compound; system; method; remark; ΔE_seg (bulk Cu substitutional reference, negative = exothermic segregation) [eV]
Au segregant at the Σ11 (113)[11̄0] STGB in fcc Cu; Cu-site substitution at the loosest site, GB area per solute 0.85 nm²; DFT-r2SCAN; this method missed its lab check; -0.26
interfacial Ar in the Cu(111)/Si₃N₄(0001) coincidence interface (beta polymorph of Si₃N₄); substituting for Cu 0.7 Å from the interface plane, one solute atom per 0.50 nm², matched at 9:1 surface cells, rotated by 0°, Si₃N₄ strained by -0.3% and -0.3%; DFT-r2SCAN; "not checked against measurements; an idealized interface, with no sites tried inside the Si3N4"; -1.77
F segregated to the coincidence interface between Cu(001) and TiN(001); substituting at the Cu site of greatest compression, areal density one solute per 0.83 nm², 13:9 cell matching, rotation angle 33.7°, TiN in-plane strains of 1.5% and 1.5%; DFT-r2SCAN; "not checked against measurements; an idealized interface, with no sites tried inside the TiN"; -0.48